clean GaAs(001) β2(2×4), reaction AsH3(g) → AsH2* + H* (dissociative adsorption; AsH2 goes to the Ga atom and H to the As atom) at a threefold atom at the trench's edge and the dimer atom that it bears (bare Ga and bare As), in-plane supercell area 2.55 nm² by HSE06-D3(BJ)//r2SCAN+rVV10 (remark: r2SCAN+rVV10 missed its lab check on barriers) -> energy barrier measured from the adsorbed state 1.12 eV, E$_{TS}$ relative to separated reactants 0.25 eV, reverse activation energy 1.42 eV
wurtzite gallium(III) nitride, Cu interstitial, +1 charge state, excluding phonon scattering by free carriers, isotropic average by HSE06 (partly with r2SCAN force constants) + T-matrix and Boltzmann transport (remark: the same calculation in r2SCAN missed its lab check on dopants that give free carriers; the defect's scattering is probably a little low) -> 300 K lattice thermal conductivity at a defect density of 1E17 cm-3 238 W/(m K), 300 K lattice thermal conductivity at a defect density of 1E18 cm-3 233 W/(m K), κ$_{ph}$ (T = 300 K, n$_{def}$ = 1 × 10¹⁹ cm⁻³) 200 W/(m K), lattice thermal conductivity (LTC) with 1 × 10^20 defects/cm^3 at T = 300 K 112 W/(m K), phonon heat conductivity for 1 × 10²¹ defects per cubic centimeter at 300 K 44.7 W/(m K)
Be-doped α-PbO$_{2}$-type TiO$_{2}$ (1 Be_Ti + 1 V_O per 12 f.u.), lowest-energy configuration found, zero stress by HSE06 on r2SCAN+rVV10 geometries (remark: the same calculation in r2SCAN+rVV10 missed its lab check; these methods wrongly put other TiO2 phases below rutile; the α-PbO2-type cell's phonons weren't tested) -> relative energy (rutile = 0) 10.1 meV per formula unit
wurtzite AlN (P63mc), interstitial C, charge +3, spin 1/2, about C3v symmetry by r2SCAN on HSE06 geometries (remark: this charge is never the stable one; a lower, rearranged state exists) -> total net spin on aluminum atoms 0.11 electrons, total net spin on carbon atoms 0.52 electrons, total net spin on nitrogen atoms 0.38 electrons